First-principles data

GaCl2I (P-1), at 2 GPa / MS-B86bl / calculated band gap E_g 3.34 eV
Si2CGe (P63mc) / GFN1-xTB (tight binding) / calculated band gap E_g 0.00 eV
Hg2Zn4SeTe5 (P3m1) / DFT (PBEsol) / ΔH_f -0.32 eV per atom
CaNi2Al (R-3m) / PET-OMat-S (machine-learned potential) / c44 17.89 GPa / Voigt-Reuss-Hill Poisson ratio ν_VRH 0.290 / longitudinal wave velocity of the polycrystalline aggregate 4.950 km s⁻¹ / isotropic aggregate V_S 2.691 km s⁻¹ / elastic-constant Debye temperature T_D 339.8 K
LiYS2 (I41/amd), -0.8% biaxial strain in the (001) plane / DFT (PBEsol) / volume per atom 19.6 Å³ per atom
InSBr (C2/m) / HSE06+D3 (remark: without LO-TO splitting) / highest phonon wavenumber at q = 0 (without LO–TO splitting) 324 1/cm
HfSiO4 (hafnium silicate) (I41/amd), -3% strain along the [110] axis, no transverse cell relaxation / r2SCAN meta-GGA / strain energy 9.940 meV/atom / σ_uniaxial (tensile > 0) -10.10 GPa
Ni2Au (I4/mmm) / EAM (force field) / K_0 132 GPa
TaRuAl (Imma) / DFT (PBEsol) / volume per atom 15.0 Å³ per atom
EuNi2Si2 (I4/mmm) / HSE06 hybrid DFT / volume per atom 15.9 Å³ per atom
Ta2WRu2 (I4mm) / DFT (PBEsol) (remark: without LO-TO splitting) / highest phonon wavenumber at q = 0 (without LO–TO splitting) 181 1/cm
NbCo4Al5 (P4/mmm) / MACE-MPA-0 (machine-learned potential) / volume per atom 12.6 Å³ per atom